Simulation summary

crystal & space group & case & theory & remark & relaxed work of separation (both faces together) [J/m²] \\
\hline
Rh & Fm-3m & cleavage through a sheet of Sn on Rh sites in the (111) plane, 4.0 Sn atoms/nm² (1 per 4 primitive surface cells), charge-neutral supercell, cleaved between atomic layers 2.19 Å apart & PBEsol on rescaled r²SCAN geometries & not checked against measurements & 4.04 \\
Ir & Fm-3m & cleavage through a sheet of Mg on Ir sites in the (111) plane, 3.91 Mg per nm² or 1 per 4 primitive cells of the plane, neutral cell, cut between atomic planes 2.22 Å apart & RPBE on rescaled r²SCAN geometries & not checked against measurements & 4.00 \\